DFT results

r²SCAN+rVV10 run on a shorted capacitor of polar (Pca21) Hf0.5Zr0.5O2 (111) between Ru(0001) electrodes, 6 cation planes thick, ordered alloy, hcp Ru strained to fit the film, abrupt single-domain model, polarization counted from cubic fluorite, with Nb in place of all the outermost cations and 1/2 O added for each outermost cation at its top interface, polarized toward the top interface (remark: not checked against measurements; the film became distorted at an interface) finished: polarisation perpendicular to the film for its central atomic structure at E = 0, relative to Fm-3m fluorite = 35.0 μC cm⁻², electric displacement D at the film center = 34.6 μC cm⁻², mid-film strain along the film normal, referenced to bulk with identical in-plane lattice constants = -0.6 %, bulk ⟨Δz⟩ (mean out-of-plane polar cation–anion offset) = 0.17 angstrom